## NiPt2 [Pnma]
DFT-r2SCAN results
formation energy from the elements: -0.10 eV/atom